First-principles data

CoSn3O7 (P-1) | r2SCAN | net magnetization 0.0 μ_B/atom
AuHg₂CsSi₂Te₆ (P1̄, #2) | r2SCAN+rVV10 | net magnetization 0.0 μ_B/atom
Cr2Ti6N8Te (Cmmm) | r2SCAN | net magnetization 0.0 μ_B/atom
Mg₃₁BAsSe₃₁ (R3m, #160) | HSEsol | net magnetization 0.0 μ_B/atom
ordered Ga₀.₇₅Al₀.₂₅Sb₀.₂₅As₀.₇₅ (Pmm2, #25) | HSE06 | net magnetization 0.0 μ_B/atom
WVBiO₇ (P1̄, #2) | r2SCAN+rVV10 | net magnetization 0.0 μ_B/atom
Mg₃CaTe₄ (R3̄m, #166) | r2SCAN+rVV10 | net magnetization 0.0 μ_B/atom
Al₇Ag₂Y₃ (R3̄m, #166) | r2SCAN | net magnetization 0.0 μ_B/atom
Sc5AsS4 (Immm) | r2SCAN+rVV10 | net magnetization 0.0 μ_B/atom
Zr3Ge (I-4) | r2SCAN | net magnetization 0.0 μ_B/atom
Mo₂Ti₇C₆Sb₂ (C2/m, #12) | r2SCAN | net magnetization 0.0 μ_B/atom
Cu₃₁DyO₄₈ (R3, #146) | HSE06 (remark: 4f moments left out; the magnetic order is undecided) | net magnetization 0.0 μ_B/atom